Simulation summary

At the PBEsol ΔSCF on r²SCAN+rVV10 geometries level, a C atom (in C2H5S; bonded to 3 H and C) of the adsorbed product of the step OH* + EtSH → SEt* + H2O on α-Al<sub>2</sub>O<sub>3</sub> (0001) (hydroxylated, bridging OH: 15.3 nm⁻²) (adsorbate coverage of 0.73 per nm²) (remark: its lab check passed, but had no case like this; the product may have lower forms) shows a C 1s BE (vs. E<sub>vac</sub> of the adsorbate-free surface, one-point calibration to experiment) of 289.17 eV.